Computed values

MgZr2H6 (space group R-3m), element: H by r²SCAN, harmonic => root-mean-square displacement of H along one axis at 298 K by r2SCAN 0.135 Å